{"compound": "Sr-Ag-Zn compound Sr2Ag5Zn5", "space_group": "P6mm, #183", "system": "+1% biaxial strain in the (0001) plane", "method": "GGA-PBE", "strain perpendicular to the (0001) plane [%]": -0.698}
{"compound": "Bi2MnFeO6 (bismuth manganese iron oxide)", "space_group": "R3, #146", "system": "+1% biaxial strain in the (0001) plane", "method": "GGA-PBEsol", "strain perpendicular to the (0001) plane [%]": -1.275}
{"compound": "bismuth ferrite", "space_group": "R3c, #161", "system": "-1% biaxial strain in the (0001) plane", "method": "GGA-PBEsol", "remark": "not the ground state", "strain perpendicular to the (0001) plane [%]": 1.134}
{"compound": "Sb2SeTe2", "space_group": "R3m", "system": "-0.8% biaxial strain in the (0001) plane", "method": "PBE+D3(BJ)", "strain perpendicular to the (0001) plane [%]": 0.934}
{"compound": "nickel bromide", "space_group": "R-3m, #166", "system": "+0.8% biaxial strain in the (0001) plane", "method": "PBE+D3(BJ)", "strain perpendicular to the (0001) plane [%]": -0.508}
{"compound": "ordered Sn1.5Ge1.5N4", "space_group": "R3, #146", "system": "-2.4% biaxial strain in the (0001) plane", "method": "GGA-PBEsol", "strain perpendicular to the (0001) plane [%]": 1.095}
{"compound": "Ti2CN", "space_group": "R-3m, #166", "system": "+1% biaxial strain in the (0001) plane", "method": "GGA-PBEsol", "strain perpendicular to the (0001) plane [%]": -0.584}
{"compound": "GaAlNAs", "space_group": "R3m, #160", "system": "+1.5% biaxial strain in the (0001) plane", "method": "r²SCAN", "strain perpendicular to the (0001) plane [%]": -0.709}